With LAK on r2SCAN geometries, we obtain for a Ga atom (bonded to 4 O; 3.32 Å from the defect) at interstitial H (charge +1; as a hydroxyl; nearest metals Zn at 2.2 Å, Zn at 2.5 Å, Zn at 2.5 Å, In at 2.7 Å and Zn at 3.1 Å) in amorphous phase of In-Ga-Zn-O with 1:1:2 cation stoichiometry (remark: such values missed their lab check; a learned potential made the glass) a quadrupole coupling C_Q of ⁷¹Ga of -6.5 MHz.
Calculations on a Zn atom (bonded to 4 O; 2.78 Å from the defect) at an O vacancy holding two H (charge +2; as one H on metal and a hydroxyl; the missing O was bonded to 1 In, 1 Ga and 1 Zn; nearest metals Zn at 1.9 Å, Ga at 2.0 Å, In at 2.5 Å, Ga at 2.7 Å and Ga at 3.1 Å) in a-InGaZnO4 with r²SCAN (remark: such values missed their lab check; a learned potential made the glass) yield a quadrupole coupling C_Q of ⁶⁷Zn of -19.3 MHz and a field-gradient asymmetry η of 0.89.